Task: estimate the scalar-relativistic ωB97M-V result for the Si–Xe pair (neutral atoms, isolated) (lowest electronic state found, relative to the separate atoms) (remark: not checked against measurements).
Answer: pair interaction energy at an interatomic distance of 0.6 Å 841.2 eV, pair interaction energy at an interatomic distance of 0.7 Å 514.8 eV, pair interaction energy at an interatomic distance of 0.8 Å 323.1 eV, pair interaction energy at an interatomic distance of 0.9 Å 212.6 eV, pair interaction energy at an interatomic distance of 1 Å 145.9 eV and pair interaction energy at an interatomic distance of 1.1 Å 102.8 eV

Q: What does r2SCAN+rVV10 give for a Cl atom (in Cl2Si; bonded to Si) of reacted SiH2Cl2 (split into Cl2Si (on Rh) and 2 × H (on Rh)) on pristine Rh(111) (coverage 1.01 per nm²) (remark: other products may be lower)?
A: The bonded Cl–Si distance is 2.05 angstrom and the vertical distance above the highest heavy atom of the adsorbate-free surface is 3.6 angstrom.

Task: estimate the RPBE//rev-vdW-DF2 result for the reaction Ru(cod)(CO)3* → Ru(cyclo[CCH2CH2CHCHCH2CH2CH])(CO)3* + H* on Ru(0001) (cod: 1,5-cyclooctadiene).
Answer: Ea,app (from the gas-phase reactant) -0.66 eV

Task: estimate the HSE06 (relaxed in HSE06) result for substitutional N at the O site in amorphous InGaZnO4 quenched at 3 K/ps (at an O site originally bonded to Ga at 1.84 Å, In at 2.06 Å, In at 2.12 Å) (remark: a learned potential made the glass; not checked against measurements, and a related check on crystals missed; one site in one model).
Answer: defect correlation energy U_eff 0.24 eV

Task: estimate the r2SCAN meta-GGA result for InP (F-43m) with Mg on 3.12% of the In sites (6.1×10²⁰ cm⁻³) (periodic array of neutral dopants, at the undoped r2SCAN+rVV10 lattice, site symmetry -43m) (remark: not checked against measurements).
Answer: mean nearest-neighbour distance of magnesium 2.516 angstrom, Mg displacement from the substitutional site 0.00 angstrom and ⟨dNN⟩ of the replaced atom in the pure host 2.549 angstrom

Q: What does r2SCAN + Boltzmann transport with a constant mean free path give for the scandium platinum silicide ScPt2Si [No. 63] (r2SCAN structure, axes a < c < b) (remark: not checked against measurements)?
A: The relative resistivity change in a transverse magnetic field (orbital effect, averaged over three axes, B times mean free path of 100 T nm) is 0.72 %, the relative resistivity change in a transverse magnetic field (orbital effect, averaged over three axes, B times mean free path of 1000 T nm) is 23 %, the longitudinal orbital magnetoresistance Δρ/ρ at Bℓ = 100 T nm, averaged over three axes is 0.25 % and the longitudinal orbital magnetoresistance Δρ/ρ at Bℓ = 1000 T nm, averaged over three axes is 6.8 %.

Q: What does DFT (PBEsol) give for migration of the Ga_Ti–V_Ti pair in α-Ti [No. 194] (path: the lowest for long-range travel within one plane) (remark: a rival form or path lies close; this method missed its lab check)?
A: The Em(ΔV/V0 = -1.5%, hydrostatic strain) is 0.815 eV, the Em(ΔV/V0 = +1.5%, hydrostatic strain) is 0.769 eV, the activation energy for migration under -2% biaxial strain in the (001) plane is 0.929 eV, the activation energy for migration under +2% biaxial strain in the (001) plane is 0.629 eV, the migration energy at -1% strain under uniaxial stress along [100], most favorable orientation is 0.741 eV and the migration energy at +1% strain under uniaxial stress along [100], most favorable orientation is 0.752 eV.

Task: estimate the ωB97X-D3(BJ) result for the homogeneous gas reaction in which PtCl2(CO)2 oxidatively adds H2O to afford PtH(OH)Cl2(CO)2.
Answer: O···H distance for the cleaved bond in the product 2.52 angstrom, Mayer bond order of the broken O-H bond in the product 0.00, length of the newly formed Pt–O bond in the product 1.99 angstrom, product Mayer bond order for the newly created Pt–O bond 0.80, length of the newly formed Pt–H bond in the product 1.53 angstrom and product Mayer bond order for the newly created Pt–H bond 0.84

Task: estimate the scalar-relativistic ωB97M-V result for an isolated pair of neutral Zn and Sb atoms (lowest electronic state found, head-on collision, by centre-of-mass energy) (remark: not checked against measurements).
Answer: minimum internuclear distance at a collision energy of 1 eV 2.118 angstrom, minimum internuclear distance at a collision energy of 3 eV 1.906 angstrom, minimum internuclear distance at a collision energy of 10 eV 1.644 angstrom, minimum internuclear distance at a collision energy of 30 eV 1.386 angstrom, minimum internuclear distance at a collision energy of 100 eV 1.112 angstrom and minimum internuclear distance at a collision energy of 300 eV 0.882 angstrom

Task: estimate the one-shot HSE06 on r2SCAN+rVV10 orbitals and geometries result for a slab model of the orthorhombic Pca21 HfO2 (010) surface (free-standing, 6 cation layers) (polar axis c, at -3% biaxial strain, bare) (remark: not checked against measurements).
Answer: specific surface energy (mean of both faces, relative to the equally strained crystal) 1.90 J m-2, E_rel (ref. bulk m-phase, P21/c, at zero strain) 651.0 meV per cation and total energy of the uncleaved crystal at matching strain relative to that of undeformed monoclinic bulk (space group P21/c) 162.5 meV per cation

Q: What does optB88-vdW//rev-vdW-DF2 give for the reaction MoO2(acac)2* + O* → MoO2(acac)* + CH3C(O)2CHC(CH3)O* on Mo(110) (acac: acetylacetonate) (remark: this method puts whole depositions too far uphill)?
A: The reaction energy relative to isolated adsorbed species, without coadsorbate interactions is 0.06 eV.

Task: estimate the scalar-relativistic LDA result for the Cl–Os pair (neutral atoms, isolated) (lowest electronic state found, head-on collision, by centre-of-mass energy) (remark: not checked against measurements).
Answer: minimum internuclear distance at a collision energy of 300 eV 0.826 angstrom, minimum internuclear distance at a collision energy of 1000 eV 0.594 angstrom and minimum internuclear distance at a collision energy of 3000 eV 0.4204 angstrom

Q: What does HSE06 hybrid DFT give for a ruthenium interstitial (Ru_i) in hexagonal BN (remark: a lower state may be missing; less sure for a partly filled d or f shell; the host's gap may be too narrow; this method missed its lab check)?
A: The (2+/+) thermodynamic transition level above the valence band edge is 1.58 eV, the (2+/+) thermodynamic transition level below the conduction band edge is 3.94 eV, the (+/0) thermodynamic transition level above the valence band edge is 2.80 eV, the (+/0) thermodynamic transition level below the conduction band edge is 2.72 eV, the (0/-) thermodynamic transition level above the valence band edge is 4.73 eV and the (0/-) thermodynamic transition level below the conduction band edge is 0.78 eV.

Task: estimate the RPBE//rev-vdW-DF2 result for the reaction SiI* → I* + Si* on Si-terminated tetragonal MoSi2(112) (remark: not checked against measurements; the surface itself rearranges).
Answer: reaction energy relative to isolated adsorbed species, without coadsorbate interactions -0.57 eV

Q: What does LAK on r2SCAN geometries give for a Ga atom (bonded to 5 O; 3.79 Å from the defect) at an O vacancy (charge 0; the missing O was bonded to 1 In, 2 Ga and 1 Zn; nearest metals In at 1.4 Å, Ga at 1.8 Å, Zn at 2.5 Å, Ga at 2.5 Å and Ga at 3.5 Å) in a-InGaZnO (In:Ga:Zn = 1:2:1) (remark: such values missed their lab check; a learned potential made the glass)?
A: The ⁷¹Ga quadrupole coupling constant (C_Q) is -10.1 MHz.

Task: estimate the r2SCAN+rVV10 result for perovskite CaTiO3 with 6 Hf for Ti in 8 formula units (one quasi-random cell, stress-free, space group P1, pseudocubic axes a ≤ b ≤ c) (remark: this method missed its lab check; the cell is polar, so this may be a frozen ferroelectric's response).
Answer: soft phonon frequency for polarization along a 94 cm⁻¹, ω_soft (E ∥ b) 187 cm⁻¹, soft-mode frequency (E ∥ c) 242 cm⁻¹, soft-mode dielectric strength normalised to the sum over all polar phonons (E ∥ a) 0.23, relative weight of the soft mode in the phonon part of the permittivity (E ∥ b) 0.13 and soft-mode share of the c-axis lattice permittivity 0.06